Computed values

Within DFT-PBEsol, TiSnSi2O8 in No. 71 is found to have a mass density of 5.089 g/cm³, an average nearest-neighbor distance of 1.833 angstrom, a lattice constant a of 5.723 angstrom, a b-axis lattice constant of 6.280 angstrom, a length of lattice vector c of 6.369 angstrom and a ⟨dNN⟩ (Ti site, 6-fold coordination) of 1.953 angstrom.
CdSiAsCl in No. 156 was studied in rev-vdW-DF2, where its mass density equals 4.058 g/cm³, its average nearest-neighbor distance equals 2.535 angstrom, its lattice constant a equals 4.166 angstrom, its length of lattice vector c equals 13.66 angstrom and its d_avg (As site to first-shell neighbours) equals 2.577 angstrom.
Within DFT-r2SCAN, cubic RbPbBr3 in Pm-3m is found to have a mass density of 4.245 g/cm³, an average nearest-neighbor distance of 3.209 angstrom, a lattice constant a of 5.927 angstrom and a ⟨dNN⟩ (Rb site, 12-fold coordination) of 4.191 angstrom.
AuSbTe2 in P3m1 was studied in DFT-PBEsol, where its mass density equals 6.905 g/cm³, its average nearest-neighbor distance equals 2.768 angstrom, its lattice constant a equals 4.564 angstrom and its ⟨dNN⟩ (Sb site, 4-fold coordination) equals 2.996 angstrom.
LiFe6P4 in No. 187 was studied in DFT-PBE, where its mass density equals 6.185 g/cm³, its average nearest-neighbor distance equals 2.279 angstrom, its lattice constant a equals 6.798 angstrom, its length of lattice vector c equals 3.126 angstrom and its d_avg (Fe site to first-shell neighbours) equals 2.423 angstrom.
Within rev-vdW-DF2, W2SeTe3 in No. 44 is found to have a mass density of 9.424 g/cm³, an average nearest-neighbor distance of 2.674 angstrom, a lattice constant a of 3.475 angstrom, a b-axis lattice constant of 28.01 angstrom, a length of lattice vector c of 6.007 angstrom and a ⟨dNN⟩ (W site, 6-fold coordination) of 2.690 angstrom.
Nb6TlIn in No. 200 was studied in DFT-PBEsol, where its mass density equals 9.987 g/cm³, its average nearest-neighbor distance equals 2.702 angstrom, its lattice constant a equals 5.263 angstrom and its ⟨dNN⟩ (Tl site, 12-fold coordination) equals 2.944 angstrom.
Within DFT-r2SCAN, Cu6AlBi in No. 25 is found to have a mass density of 9.130 g/cm³, an average nearest-neighbor distance of 2.543 angstrom, a lattice constant a of 4.175 angstrom, a b-axis lattice constant of 5.800 angstrom, a length of lattice vector c of 4.636 angstrom and a ⟨dNN⟩ (Al site, 12-fold coordination) of 2.644 angstrom.
Within DFT-r2SCAN, Cs2Ba2Cl3Br3 in Pmm2 is found to have a mass density of 3.208 g/cm³, an average nearest-neighbor distance of 3.178 angstrom, a lattice constant a of 6.065 angstrom, a b-axis lattice constant of 8.720 angstrom, a length of lattice vector c of 8.678 angstrom and a ⟨dNN⟩ (Ba site, 6-fold coordination) of 3.095 angstrom.
Within DFT-PBE, BiTe in Fm-3m is found to have a mass density of 8.122 g/cm³, an average nearest-neighbor distance of 3.252 angstrom, a lattice constant a of 6.505 angstrom and a ⟨dNN⟩ (Bi site, 6-fold coordination) of 3.252 angstrom. Experiment gives it a = 6.47 Å (halite, 298 K). Experiment gives BiTe (tsumoite, P-3m1) a density of 8.23 g/cm³ (calculated from X-ray cell).
Within DFT-PBE, TiMo3 in No. 65 is found to have a mass density of 8.775 g/cm³, an average nearest-neighbor distance of 2.717 angstrom, a lattice constant a of 3.161 angstrom, a b-axis lattice constant of 4.529 angstrom, a length of lattice vector c of 8.876 angstrom and a ⟨dNN⟩ (Ti site, 8-fold coordination) of 2.750 angstrom.
GeGa2Te4 in No. 119 was studied in DFT-r2SCAN, where its mass density equals 6.245 g/cm³, its average nearest-neighbor distance equals 2.789 angstrom, its lattice constant a equals 5.821 angstrom, its length of lattice vector c equals 11.34 angstrom and its ⟨dNN⟩ (Ga site, 6-fold coordination) equals 2.866 angstrom.
Within DFT-PBEsol, AgPd2AuSb2 in No. 156 is found to have a mass density of 11.60 g/cm³, an average nearest-neighbor distance of 2.820 angstrom, a lattice constant a of 4.647 angstrom, a length of lattice vector c of 5.827 angstrom and a ⟨dNN⟩ (Sb site, 14-fold coordination) of 3.067 angstrom.
Within DFT-PBEsol, cubic double perovskite strontium gallium tantalate ((110) biaxial strain, ε = +3%) is found to have a mass density of 6.796 g/cm³, an average nearest-neighbor distance of 2.136 angstrom, a minimum first-shell distance around Ta of 1.985 angstrom, a longest Ta–neighbour distance in the first coordination sphere of 2.006 angstrom and a strain perpendicular to the (110) plane of -2.010 %.
BeCdSeTe in No. 160 was studied in DFT-PBEsol, where its mass density equals 6.695 g/cm³, its average nearest-neighbor distance equals 2.627 angstrom, its lattice constant a equals 3.772 angstrom, its length of lattice vector c equals 19.80 angstrom and its ⟨dNN⟩ (Be site, 6-fold coordination) equals 2.587 angstrom.
tin(IV) oxide (SnO2) in No. 152 was studied in DFT-r2SCAN, where its mass density equals 5.027 g/cm³, its average nearest-neighbor distance equals 1.950 angstrom, its lattice constant a equals 5.255 angstrom, its length of lattice vector c equals 6.245 angstrom and its d_min(Sn–any atom) equals 1.950 angstrom. Measurements on SnO2 (P42/mnm) find a density of 6.99 g/cm³.
Li3Sn2Bi2 in No. 12 was studied in DFT-PBEsol, where its mass density equals 6.929 g/cm³, its average nearest-neighbor distance equals 2.831 angstrom, its lattice constant a equals 12.69 angstrom, its b-axis lattice constant equals 4.628 angstrom, its length of lattice vector c equals 5.804 angstrom and its interaxial angle β in the conventional cell equals 108.1 degrees.
Within DFT-PBE, SnVH3 in No. 63 is found to have a mass density of 5.700 g/cm³, an average nearest-neighbor distance of 1.789 angstrom, a lattice constant a of 3.368 angstrom, a b-axis lattice constant of 10.18 angstrom, a length of lattice vector c of 5.871 angstrom and a ⟨dNN⟩ (Sn site, 8-fold coordination) of 2.460 angstrom.
Within DFT-PBE, Fe5Co4Pt in No. 123 is found to have a mass density of 9.834 g/cm³, an average nearest-neighbor distance of 2.476 angstrom, a lattice constant a of 2.797 angstrom, a length of lattice vector c of 15.33 angstrom and a ⟨dNN⟩ (Pt site, 8-fold coordination) of 2.692 angstrom.
PbCoOSe in Cmcm was studied in DFT-PBEsol, where its mass density equals 8.229 g/cm³, its average nearest-neighbor distance equals 2.232 angstrom, its lattice constant a equals 3.956 angstrom, its b-axis lattice constant equals 12.22 angstrom, its length of lattice vector c equals 6.027 angstrom and its ⟨dNN⟩ (Pb site, 10-fold coordination) equals 3.016 angstrom.
Within rev-vdW-DF2, Ga2NP in P-6m2 is found to have a mass density of 3.776 g/cm³, an average nearest-neighbor distance of 2.095 angstrom, a lattice constant a of 3.629 angstrom, a length of lattice vector c of 7.109 angstrom and a ⟨dNN⟩ (Ga site, 3-fold coordination) of 2.095 angstrom.
LuPtBi in No. 129 was studied in DFT-PBEsol, where its mass density equals 12.73 g/cm³ and its average nearest-neighbor distance equals 2.874 angstrom.
VZr2S3Se3 in No. 156 was studied in PBE+D3(BJ), where its mass density equals 4.918 g/cm³, its average nearest-neighbor distance equals 2.549 angstrom, its lattice constant a equals 3.567 angstrom, its length of lattice vector c equals 17.36 angstrom and its ⟨dNN⟩ (Zr site, 6-fold coordination) equals 2.570 angstrom.
Within PBE+D3(BJ), WNbS4 in No. 187 is found to have a mass density of 6.234 g/cm³, an average nearest-neighbor distance of 2.435 angstrom, a lattice constant a of 3.223 angstrom, a length of lattice vector c of 11.99 angstrom and a ⟨dNN⟩ (Nb site, 6-fold coordination) of 2.448 angstrom.